DFT results

formula; space group; case; theory; remark; result
D019 Al3Y; P63/mmc; -; r²SCAN + spin-orbit coupling + Boltzmann transport; the same calculation in r2SCAN missed its lab check; "EMFP at 295 K, ∥ a (ρλ product / phonon-limited resistivity) 11.5 nm; electron mean free path in the c direction at 295 K, as the ρλ product over the electron-phonon resistivity 11.9 nm; current-weighted electron mean free path along the a axis at 295 K 12.5 nm; λe along c (current-weighted, T = 295 K) 12.9 nm"
a-C:H with 36 at.% H (modeled as C96H54); -; one Xe atom, at one cell's lowest site, centred 2.62 Å from the nearest atom of the undisturbed glass, closest contact Xe to H 2.72 Å, at rest; r²SCAN+rVV10; the glass is a bond-switching model; "ω_harm of the guest (highest mode, fixed host) 90 cm⁻¹; 2nd highest harmonic frequency of the guest (host atoms fixed) 70 cm⁻¹; 3rd highest harmonic vibrational wavenumber of the guest in the rigid glass 30 cm⁻¹"